ordered Rb2Sn1.5Ge0.5SbBi (Cm) was studied in DFT-r2SCAN (remark: doubtful: the gap is so narrow that the bands may be inverted), where its electron effective mass equals 0.43 m_e.
Within TM, Cs2AcLaSe2S2 (P2/m) (remark: doubtful) is found to have an electron effective mass of 0.53 m_e.
B3GaN4 (P3m1) was studied in DFT-r2SCAN (remark: doubtful), where its electron effective mass equals 1.27 m_e.
Within GAM, CdGaPSe (R3m) is found to have an electron effective mass of 0.07 m_e.
ZnCu2GeTeSe3 (Cm) was studied in DFT-HSE06, where its electron effective mass equals 0.10 m_e.
RaPbTeO6 (P312) was studied in r2SCAN+rVV10, where its electron effective mass equals 0.41 m_e.
Within DFT-PBEsol, ordered Hf0.5Ti1.5SnC3 (P3m1) (remark: doubtful) is found to have an electron effective mass of 0.66 m_e.
K2La2SSe3 (P3m1) was studied in DFT-r2SCAN, where its electron effective mass equals 0.72 m_e.
Within HSE03, ordered ZnS0.8Se0.2 (R3m) is found to have an electron effective mass of 0.18 m_e.
Within DFT-r2SCAN, Li3CuAg2At6 (P31m) is found to have an electron effective mass of 0.16 m_e.
Mg3Zn4Se7 (R3) was studied in DFT-r2SCAN, where its electron effective mass equals 0.17 m_e.
Within DFT-HSE06, ordered AuGaTe0.5Se1.5 (C2) is found to have an electron effective mass of 0.08 m_e.